WC predicts that Te replacing Se (Te(Se)) (site 1 of 2) in a sheet of Ge4SSe3 (8.33% Te doping) has an ionization potential (IP) of 4.32 eV.

r2SCAN meta-GGA predicts that perovskite bismuth indate (010) (Pna2_1) (t_film = 8.4 Å) has an ionization potential (IP) of 5.90 eV.

TASK gives the (100) surface of InAlPAs (Pmm2) (10.2 Å film) an ionization potential (IP) of 5.52 eV.

r2SCAN meta-GGA predicts that a free-standing 2D crystal of Hf2S2SeTe (Pm) (1-layer) has an ionization potential (IP) of 5.21 eV.

r2SCAN meta-GGA predicts that Cs3AuGe4 (100) (Pmmn) (t_film = 10.7 Å) has an ionization potential (IP) of 2.51 eV.

r2SCAN+rVV10 gives Lu2MoO6 (101) (I-42m) (t_film = 15.4 Å) an ionization potential (IP) of 6.59 eV.

DFT-LDA gives 4H-carborundum (10-10) (slab thickness 5.3 Å, H-passivated) an ionization potential (IP) of 5.08 eV.

DFT-LDA predicts that a free-standing 2D crystal of scandium oxide bromide (ScOBr) has an ionization potential (IP) of 7.43 eV.

r2SCAN meta-GGA gives a free-standing 2D crystal of VPt3S4Se4 (Pm) (2-layer) (remark: doubtful) an ionization potential (IP) of 5.63 eV.

DFT-LDA gives a free-standing 2D crystal of tetragonal bismuth(III) oxybromide (P4/nmm) (3-layer) an ionization potential (IP) of 7.18 eV. In the lab, BiOBr (P4/nmm) shows an ionisation energy of 5.94 eV (as-prepared powder, UPS).

r2SCAN meta-GGA predicts that Ga4AlN3P2 (100) (C2) (t_film = 11.5 Å) has an ionization potential (IP) of 5.56 eV.

r2SCAN meta-GGA gives the (100) surface of RbSnCl3 (P21/m) (5.5 Å film) an ionization potential (IP) of 6.76 eV.

DFT-LDA predicts that Cd3O2Cl2 (001) (P2_1/c) (t_film = 8.9 Å) has an ionization potential (IP) of 6.57 eV.

HISS gives In4N3As (11-20) (P3m1) (t_film = 3.7 Å) an ionization potential (IP) of 6.16 eV.

r2SCAN meta-GGA predicts that Cs2PdH2 (001) (Pnnm) (t_film = 16.3 Å) has an ionization potential (IP) of 2.90 eV.

r2SCAN+D4 gives the (100) surface of Cu2InAlTe4 (I-4) (6.1 Å film) an ionization potential (IP) of 4.97 eV.

DFT (PBEsol) gives the (001) surface of IrBiTe (P213) (6.5 Å film) an ionization potential (IP) of 4.61 eV.

HSE06+D3 gives a free-standing 2D crystal of Zr2SSe3 (Pmn2_1) (1-layer) an ionization potential (IP) of 6.29 eV.

r2SCAN meta-GGA gives Ba2ThCu2S5 (010) (C2/m) (t_film = 8.1 Å) an ionization potential (IP) of 3.98 eV.

DFT-LDA predicts that BaGeAs2 (110) (I-42d) (t_film = 15.8 Å) has an ionization potential (IP) of 3.89 eV.

HSE06 hybrid DFT gives Li2AgAsS4 (100) (I-42m) (t_film = 5.5 Å) an ionization potential (IP) of 6.63 eV.

DFT (PBEsol) gives a (100) film of BaCuSF (about 8 Å thick, with Cl for the outermost F) an ionization potential (IP) of 4.56 eV.

r2SCAN meta-GGA predicts that tetragonal perovskite cesium strontium chloride (100) (t_film = 7.8 Å) has an ionization potential (IP) of 7.07 eV.

HSE06 hybrid DFT predicts that Tl2ReCl2Br4 (001) (C2/m) (t_film = 11.8 Å) (remark: not the ground state) has an ionization potential (IP) of 6.74 eV.